Simulation summary

Ga<sub>2</sub>Hg<sub>2</sub>Sr (P4/nmm), on the lattice of SrAu2Ga2 by BEEF-vdW → mean density of states in a window of roughly ±0.2 eV centred on E<sub>F</sub> 0.368 states/eV per atom
Hf<sub>2</sub>OsSi<sub>2</sub> (C2/m) by PET-OMat-S (machine-learned potential) (remark: without LO-TO splitting) → highest-frequency Γ mode without LO–TO splitting 448 1/cm
CuIn<sub>3</sub>Zr<sub>4</sub> (P4/mmm) by rVV10 → mean density of states in a window of roughly ±0.2 eV centred on E<sub>F</sub> 0.641 states/eV per atom
CePt (Pm-3m) by rSCAN → mean density of states in a window of roughly ±0.2 eV centred on E<sub>F</sub> 2.593 states/eV per atom, average v<sub>F</sub> 1.959 10⁵ m/s, degree of spin polarisation around E<sub>F</sub> 69.30 %, maximum site-projected spin moment 0.740 μ_B
GeSb<sub>3</sub>Zr<sub>2</sub> (P-4m2) by DFT (LDA) → mean density of states in a window of roughly ±0.2 eV centred on E<sub>F</sub> 0.370 states/eV per atom
IrTi<sub>7</sub> (I4/mmm) by DFT-PBEsol → formation energy per atom -0.24 eV per atom
Te<sub>4</sub>VW (Cm) by rev-vdW-DF2 → mean density of states in a window of roughly ±0.2 eV centred on E<sub>F</sub> 0.442 states/eV per atom
C<sub>4</sub>Cl<sub>3</sub>CoGeO<sub>4</sub> (R3) by mBJ → conduction-band effective mass 6.29 m0
FHMg (Pmn2<sub>1</sub>) by PET-MAD-S 1.6 (machine-learned potential) → average volume per atom 10.6 Å^3/atom
Ba<sub>2</sub>CdO<sub>6</sub>Se (Fm-3m) by sX-LDA → reflectance at 589 nm 14.44 %, n(589 nm) 2.226, extinction coefficient k at 589 nm 0.026, n(193 nm) 2.260, extinction coefficient k at 193 nm 0.256
FeNiRh<sub>2</sub>Zr<sub>8</sub> (P42<sub>1</sub>2), -1.5% biaxial strain in the (001) plane by MACE-MPA-0 (machine-learned potential) → average volume per atom 19.3 Å^3/atom
infinite-layer LaNiO<sub>2</sub> by r2SCAN+SOC (remark: doubtful) → net spin moment 0.23 μ_B/atom
GeOSr<sub>3</sub> (Pnma) by PBEsol0 (remark: doubtful: the k-mesh, or the interpolation on it, may be too coarse) → calculated bandgap 1.37 eV
CrN<sub>5</sub>Nb<sub>2</sub>Ta<sub>2</sub> (P-6m2) by PET-OMat-S (machine-learned potential) → shear modulus (VRH average) 177.4 GPa, VRH-averaged elastic modulus E 444.2 GPa, elastic stiffness coefficient c<sub>11</sub> 552.6 GPa, elastic stiffness coefficient c<sub>12</sub> 169.5 GPa, elastic stiffness coefficient c<sub>13</sub> 129.5 GPa, elastic stiffness coefficient c<sub>33</sub> 733.0 GPa
CsHgN<sub>3</sub>O<sub>6</sub> (R3), -3% biaxial strain in the (0001) plane by hybrid DFT (HSE06) → calculated smallest direct gap 3.784 eV, strain-induced change in total energy 4.753 meV atom⁻¹, direction-averaged in-plane stress σ<sub>ip</sub> (positive for tension) -1.440 GPa
AgI<sub>6</sub>Ta (C2/m) by HSE06+D3 → calculated smallest direct gap 0.941 eV